Computed values

We ran r2SCAN on r2SCAN+rVV10 geometries on a surface W atom (bonded to 2 O and 10 W, and to O and Ru of the adsorbate; 1.0 Å below the adsorbate-free surface's top heavy atom; W-O 2.07 to 2.08 Å, W-W 2.66 to 3.57 Å, W-adsorbate O 2.15 Å, W-adsorbate Ru 2.54 Å) beside reacted RuO4 (split into O2Ru (on W) and 2 × O (on W)) on W(110), with half a layer of O in threefold hollows (2×1) (coverage 0.88 per nm²) (remark: other products may be lower) and found that its net Bader charge of the tungsten atom in the ground state is 0.97 e and its final-state partial charge on W from Bader analysis, including the charge of the core hole is 0.43 e.

We ran r²SCAN on tungsten interstitial in amorphous Ru₄₆W₂₈N₂₆ (relaxed from the largest voids, site-averaged) (remark: a learned potential made the glass) and found that its QB(W) at the TS of the lowest-Ea hop is 1.26 e, its Bader atomic volume of W at the saddle point of the lowest-barrier jump is 13.5 Å^3, its μ(W) at the saddle point, lowest-barrier hop is 0 μ_B and its d_min(W–X), X = any atom, at the lowest-energy-barrier saddle point is 2.02 Å.